When a lanthanum substitutional on aluminum (La_Al) in alpha-Al2O3 (charge +2, spin 1, about C1 symmetry, nucleus: Al with 6 O at 1.78 to 2.07 Å, 2.0 Å from the atom with the most spin, mean of 2 alike) is calculated with r2SCAN on HSE06 geometries (remark: the isotropic part lacks core polarization), the isotropic ²⁷Al hyperfine coupling a is -5.86 MHz and the axial ²⁷Al hyperfine coupling b (A∥ = a + 2b) is -0.28 MHz.